DFT results

CsCl-type RuSi in Pm-3m was studied in r2SCAN meta-GGA, where its average DOS within approximately ±0.2 eV of the Fermi level equals 0.106 states/eV per atom, its direction-averaged Drude plasma frequency equals 5.772 eV and its ρ × λ (directional average) equals 17.77 10⁻¹⁶ Ω m².
LiHfRhSn in #216 was studied in vdW-DF3-opt1 (remark: without LO-TO splitting), where its highest phonon wavenumber at q = 0 (without LO–TO splitting) equals 390 1/cm.
Zr6WPt in #139 (pressurized to 4.5 GPa) was studied in r2SCAN meta-GGA, where its lowest zone-center optical phonon frequency (negative if imaginary) equals 105.1 1/cm.
theta-Al2O3 in #12 (uniaxial [010] strain of -1.5%) was studied in M05-2X, where its calculated band gap equals 10.33 eV. In experiments on unstrained Al2O3 (θ, C2/m), the band gap is 7.4 eV.
Within DFT (PBEsol), AlTaO4 in #15 is found to have a lowest zone-center optical phonon frequency (negative if imaginary) of 111.9 1/cm, a mean clamped-ion dielectric constant of 5.137 and a directionally averaged long-wavelength refractive index of 2.267.
Within r2SCAN+SOC, RbMgCuSe2 in #67 is found to have a calculated min. direct gap of 2.500 eV.
Ba2IrCu in #160 was studied in DFT (PBEsol), where its formation energy equals -0.12 eV per atom.
CrB-type ZrPd was studied in DFT (PBEsol) (remark: without LO-TO splitting), where its highest phonon wavenumber at q = 0 (without LO–TO splitting) equals 187 1/cm.
TiIrAg2 in #123 was studied in r2SCAN meta-GGA, where its average DOS within approximately ±0.2 eV of the Fermi level equals 0.667 states/eV per atom, its average Fermi velocity equals 3.052 10⁵ m/s, its spin polarization ratio near the Fermi energy equals 47.12 %, its maximum spin magnetic moment on a single atom equals 0.699 μ_B, its direction-averaged Drude plasma frequency equals 3.918 eV and its Drude plasma frequency for light polarized in the basal plane equals 4.325 eV.
MoNi4 in #166 was studied in MACE-MPA-0 (machine-learned potential), where its formation energy equals 0.12 eV per atom.
Within DFT (PBEsol), BaCrSO in #11 is found to have a volume per atom of 18.7 Å^3/atom.
inverse Heusler Fe2CoSi in F-43m (+1.5% biaxial strain in the (001) plane) was studied in HISS (remark: doubtful: the run may have ended in a false, metastable or unconverged electronic or spin state), where its average DOS within approximately ±0.2 eV of the Fermi level equals 0.499 states/eV per atom, its spin polarization ratio near the Fermi energy equals -55.54 %, its maximum spin magnetic moment on a single atom equals 3.144 μ_B, its strain energy per atom equals 4.345 meV atom⁻¹ and its ⟨σ_∥⟩ (tension positive) equals 2.959 GPa.